Calculated properties

Q: What does DFT (PBEsol) give for the $\mathrm{Zn_{Ga}}$ defect in ordered Ga$_{0.4}$Al$_{0.6}$ (C2/m) (1-in-12 replacement) (remark: doubtful: it includes the strain energy of another functional's geometry)?
A: The substitutional energy is 0.1 eV.

Q: What does DFT (r2SCAN) give for the $\mathrm{Al_{Sn}}$ defect in CdSnSb$_2$ (R3m) (1-in-7 replacement)?
A: The density of states N(E) averaged over approximately E$_F$ ± 0.4 eV is 0.195 states/eV per atom.

When VSi2 (P6222) is measured, the work function is 3.2 eV (298 K).
Task: estimate the DFT (PBEsol) result for a (0001)-oriented C40 VSi$_2$ surface (thickness t = 10.6 Å).
Answer: workfunction 4.2 eV

Experiment gives SiO2 (amorphous) a mean surface energy of 0.259 J/m² (296 K, heat of solution).
Q: What does rigid-ion Morse (force field) give for the (001) facet of stishovite (SiO$_2$) (thickness t = 9.4 Å)?
A: The γ$_{surf}$ is 2.5 J m-2.

Task: estimate the DFT (PBEsol) result for a two-dimensional crystal of W2ReS5Se (remark: doubtful).
Answer: density of states N(E) averaged over approximately E$_F$ ± 0.4 eV 0.391 states/eV per atom

Task: estimate the DFT (PBEsol) result for a (001)-oriented Mg$_4$Sb$_2$O surface (I4/mmm) (thickness t = 21.6 Å).
Answer: workfunction 4.3 eV

Q: What does DFT (PBEsol) give for AgSe (F$\bar{4}$3m)?
A: The density of states N(E) averaged over approximately E$_F$ ± 0.2 eV is 0.852 states/eV per atom and the average Fermi velocity is 5.253 10⁵ m/s.

Q: What does DFT (r2SCAN) give for a (110)-oriented CoNiGeSi surface (Pmm2) (thickness t = 8.9 Å)?
A: The mean NN distance is 2.316 Å and the separation of the closest pair of atoms is 2.266 Å.

Q: What does DFT (PBEsol) give for the (100) surface of CsAuO (Cmcm) (5.8 Å film)?
A: The theoretical bandgap is 1.5 eV.

Task: estimate the rev-vdW-DF2 result for Sb substituting for Se (next to 3 Mo) in NbMoS2Se2 (P3m1) (1 in 8) (remark: doubtful).
Answer: density of states N(E) averaged over approximately E$_F$ ± 0.4 eV 0.509 states/eV per atom

Task: estimate the DFT (r2SCAN) result for the $\mathrm{Te_{I}}$ defect in SbSI (Pnma) (1-in-8 replacement) (remark: doubtful: it includes the strain energy of another functional's geometry).
Answer: substitutional energy 1.6 eV

Q: What does WC give for a (110)-oriented Co$_2$FeAl surface (Fm$\bar{3}$m) (thickness t = 8.0 Å) (remark: doubtful: it includes the strain energy of another functional's geometry)?
A: The γ$_{surf}$ is 2.8 J m-2.

Task: estimate the DFT (PBEsol) result for a (110)-oriented TiCrN$_2$ surface (P4/mmm) (thickness t = 6.2 Å).
Answer: workfunction 3.5 eV

Measurements on Rh2P (Fm-3m) find a = 5.498 Å (C1, powder, X-ray diffraction).
Task: estimate the DFT (PBE) result for Rh2P (Fm-3m).
Answer: lattice parameter a 5.543 Å

Task: estimate the DFT (PBEsol) result for a (10$\bar{1}$0)-oriented TaW$_2$N$_3$ surface (P$\bar{6}$2m) (thickness t = 8.6 Å) (remark: doubtful).
Answer: density of states N(E) averaged over approximately E$_F$ ± 0.2 eV 0.405 states/eV per atom

Task: estimate the SCAN result for a (010)-oriented Ga$_3$P$_2$As surface (Imm2) (thickness t = 17.8 Å).
Answer: theoretical bandgap 1.2 eV

Task: estimate the DFT (PBEsol) result for a (11$\bar{2}$0)-oriented TiNbC surface (P3m1) (thickness t = 4.6 Å).
Answer: mean NN distance 2.036 Å, slab thickness d between the centres of the outermost atoms 2.951 Å and separation of the closest pair of atoms 2.004 Å

Q: What does PBE0 give for Ti$_4$Ni$_4$Si$_3$Ge (P$\bar{4}$3m) (remark: doubtful: it includes the strain energy of another functional's geometry)?
A: The enthalpy of mixing ΔH$_{mix}$ from the F$\bar{4}$3m end members TiNiSi and TiNiGe is 0.212 meV/atom.

Q: What does DFT (LDA) give for a (110)-oriented CoNiSi$_2$ surface (Pmm2) (thickness t = 4.4 Å) (remark: doubtful: it includes the strain energy of another functional's geometry)?
A: The γ$_{surf}$ is 1.7 J m-2.

Task: estimate the PBE+D3 result for a (100)-oriented CaCO surface (I4mm) (thickness t = 9.0 Å) (remark: doubtful: it includes the strain energy of another functional's geometry).
Answer: γ$_{surf}$ 0.7 J m-2

Q: What does AM05 give for Ti$_4$CN$_3$ (Pm$\bar{3}$m)?
A: The density of states N(E) averaged over approximately E$_F$ ± 0.4 eV is 0.351 states/eV per atom and the enthalpy of mixing ΔH$_{mix}$ from the Fm$\bar{3}$m end members TiN and TiC is -28.08 meV/atom.

Task: estimate the DFT (r2SCAN) result for the neutral $\mathrm{H_{i}}$ defect in Zr$_2$TaC$_2$N (I4/mmm) (30-atom supercell, referenced to the pure elements).
Answer: formation enthalpy 1.4 eV

Task: estimate the DFT (PBEsol) result for Ge substituting for Al (next to 5 Al and 6 Cu) in AlCu (P-1) (1 in 15).
Answer: substitutional energy 0.7 eV

Task: estimate the PBE+D3(BJ) result for a sheet of Bi2Te2Se (R-3m) (2 layers).
Answer: mean NN distance 3.054 Å, thickness between the outermost atoms 17.19 Å and mean spacing of neighbouring layers 9.946 Å